According to r²SCAN+rVV10, the originally bare (010) face of alpha-MoO3 after uptake of 7.0 HCl molecules per square nanometer (1.29 nm² surface cell) (remark: a rebuilt layer, which a real surface needn't reach; the slab may be too thin) has a mean Bader charge before modification of surface O bonded to 3 H of the added atoms of -0.70 e and a mean net atomic charge (Bader) after modification, surface O with 3 added H neighbours of -1.23 e.
According to HSE06, the Nb_Hf-O_i complex in baddeleyite-type HfO2 (charge 0, spin 1/2, about C1 symmetry, nucleus: Nb with 7 O at 1.93 to 2.33 Å, part of the defect, 3.66 Å from the atom with the most spin) (remark: transition-metal guests' couplings missed their lab check; this charge is never the stable one) has a smallest-magnitude ⁹³Nb A-tensor eigenvalue of 0.09 MHz, a ⁹³Nb principal hyperfine coupling constant of intermediate magnitude of -0.53 MHz, a ⁹³Nb HFC principal value (largest in magnitude) of 0.84 MHz and an A_iso,core(⁹³Nb) of 0.06 MHz.
According to HSE06 on r²SCAN geometries, a Ga atom (bonded to 6 O; 3.87 Å from the defect) at interstitial H (charge -1; as H on metal; nearest metals Ga at 1.5 Å, In at 2.3 Å, Ga at 3.2 Å, In at 3.3 Å and Ga at 3.3 Å) in In-Ga-O in the amorphous phase (In:Ga at. ratio 1:1) (remark: such values missed their lab check; a learned potential made the glass; usually not the lowest form at this charge) has a ⁷¹Ga quadrupolar coupling constant C_Q of 6.3 MHz.
According to RPBE//rev-vdW-DF2, HCOOH(ads) → COOH(ads) + H(ads) on Ir(111) at a PF3 precoverage of 2.9 nm⁻² (surface cell area 1.03 nm²) has an activation energy from the adsorbed reactant of 0.74 eV, an E_TS − E(separately adsorbed products) of 1.38 eV and a difference in gas-referenced transition-state energy between the covered and clean surfaces (covered − clean) of 0.01 eV.
According to HSE06 ΔSCF on r²SCAN geometries, Cr on Zr's site in monoclinic ZrO2 (P21/c) (charge +2, atom: O with 1 Cr at 1.67 Å and 2 Zr at 2.40 to 2.47 Å, 1.7 Å from the defect) (remark: such values missed their lab check; metastable, as the same atoms form a lower defect; the ground state's spin is unsure) has an O 1s XPS chemical shift vs. the equivalent site in the defect-free crystal of 1.82 eV and an O 1s core-level binding energy shift relative to the average over O sites in the perfect crystal of 1.57 eV.
At the r²SCAN+rVV10 level, the band of the Si-O stretch of OH bonded to Si (the lower in wavenumber of 2 such; one mode per cell) at the reacting site after the step O-H* + O-MoOCl3* → (O)2MoOCl2* + HCl (earlier: MoOCl4 binds at O-H and loses Cl as HCl) on amorphous SiO2 with 4.1 OH per nm² (1.5 nm² cell) (remark: such values missed their lab check in r2SCAN+rVV10; one small patch, and a learned potential made the glass; the product may have lower forms) shows a harmonic vibrational wavenumber ν̃ of 924 1/cm and a harmonic wavenumber ν̃ of the deuterated analogue (D instead of H) of 921 1/cm.
According to a collision-limit estimate on PBE0-D3(BJ), the gas-phase reaction Hf(OMe)3(OEt) → Hf(OMe)3 + OEt (remark: not checked against measurements) has a common logarithm of an upper bound on the high-pressure-limit rate constant in s⁻¹ at 200 °C of -31.1, a common logarithm of an upper bound on the high-pressure-limit rate constant in s⁻¹ at 300 °C of -22.1 and a common logarithm of an upper bound on the high-pressure-limit rate constant in s⁻¹ at 400 °C of -15.8.
According to r²SCAN+rVV10, tetragonal (P42/nmc) ZrO2 with Tb on 12.5% of the cation sites and compensating vacancies on 3.12% of the O sites (stress-free, one quasi-random Zr28Tb4O62 cell) has a V per cation of 34.03 Å³.